Simulation summary

Formula & Space group & Method & Result \\
\hline
tetragonal NaCu$_3$S & P4/nmm, No. 129 & r2SCAN+rVV10 & maximum plasma frequency over all directions 3.71 eV; largest minus smallest principal plasma frequency 3.22 eV \\
LuHf2Ru3Si3 & Amm2 & r2SCAN+rVV10 & maximum plasma frequency over all directions 6.25 eV; largest minus smallest principal plasma frequency 4.81 eV \\
orthorhombic Pt$_3$Pb$_2$Se$_2$ & Cmcm, No. 63 & r2SCAN+rVV10 & maximum plasma frequency over all directions 2.91 eV; largest minus smallest principal plasma frequency 0.95 eV \\
trigonal RbCd$_6$ & P-31m, No. 162 & r2SCAN+rVV10 & maximum plasma frequency over all directions 6.46 eV; largest minus smallest principal plasma frequency 5.35 eV \\
tetragonal MgRhH$_2$ & P4/mmm, No. 123 & r2SCAN+rVV10 & maximum plasma frequency over all directions 7.10 eV; largest minus smallest principal plasma frequency 3.61 eV \\
trigonal LaCu$_4$PO & P-3m1, No. 164 & r2SCAN+rVV10 & maximum plasma frequency over all directions 3.81 eV; largest minus smallest principal plasma frequency 3.05 eV \\
LaIrC & P4/mmm & r2SCAN+rVV10 & maximum plasma frequency over all directions 9.03 eV; largest minus smallest principal plasma frequency 5.61 eV \\
orthorhombic NiNbTe$_5$ & Cmcm, No. 63 & r2SCAN+rVV10 & maximum plasma frequency over all directions 4.05 eV; average in-plane plasma frequency 3.47 eV \\
Ga2Ti7O6 & C2/m & r2SCAN+rVV10 & maximum plasma frequency over all directions 2.51 eV; largest minus smallest principal plasma frequency 1.45 eV \\
hexagonal Li$_4$IrPdPt$_2$ & P-6m2, No. 187 & r2SCAN+rVV10 & maximum plasma frequency over all directions 8.08 eV; largest minus smallest principal plasma frequency 6.94 eV \\
trigonal Zr$_7$P$_6$Te$_2$ & P-3m1, No. 164 & r2SCAN+rVV10 & maximum plasma frequency over all directions 4.28 eV; largest minus smallest principal plasma frequency 2.96 eV \\
trigonal LiB$_2$C$_2$ & P-3m1, No. 164 & r2SCAN+rVV10 & maximum plasma frequency over all directions 6.46 eV; largest minus smallest principal plasma frequency 0.97 eV \\
Ta4BC3 & Cmcm & r2SCAN+rVV10 & maximum plasma frequency over all directions 5.91 eV; largest minus smallest principal plasma frequency 3.84 eV \\
hexagonal PrPtAs & P6$_3$/mmc, No. 194 & r2SCAN+rVV10 & maximum plasma frequency over all directions 2.59 eV; largest minus smallest principal plasma frequency 0.49 eV \\
Nd3ZrSb5 & P63/mcm & r2SCAN+rVV10 & maximum plasma frequency over all directions 4.92 eV; largest minus smallest principal plasma frequency 2.88 eV \\
tetragonal Th$_2$Pd$_2$P & I4/mmm, No. 139 & r2SCAN+rVV10 & maximum plasma frequency over all directions 4.14 eV; largest minus smallest principal plasma frequency 2.84 eV \\
trigonal Pt$_2$B & P-3m1, No. 164 & r2SCAN+rVV10 & maximum plasma frequency over all directions 7.26 eV; largest minus smallest principal plasma frequency 0.41 eV \\
Mg2Al2PbC2 & P-3m1 & r2SCAN+rVV10 & maximum plasma frequency over all directions 6.26 eV; largest minus smallest principal plasma frequency 5.25 eV \\
BaRhH2 & Cmcm & r2SCAN+rVV10 & maximum plasma frequency over all directions 4.86 eV; largest minus smallest principal plasma frequency 3.22 eV \\
tetragonal CsCu$_6$P$_2$ & P4/mmm, No. 123 & r2SCAN+rVV10 & maximum plasma frequency over all directions 5.31 eV; largest minus smallest principal plasma frequency 4.43 eV \\
tetragonal BaMgRh$_2$H$_4$ & P4/mmm, No. 123 & r2SCAN+rVV10 & maximum plasma frequency over all directions 6.31 eV; largest minus smallest principal plasma frequency 2.66 eV \\